{"formula": "GaCoS₃(0001) surface", "sg": "P321", "case": "no spin", "xc": "r2SCAN+rVV10", "surface energy γ [J m-2]": 0.12}
{"formula": "Mo3N2", "sg": "P63/mmc", "case": "(20-21) surface", "xc": "DFT-r2SCAN", "surface energy γ [J m-2]": 2.77}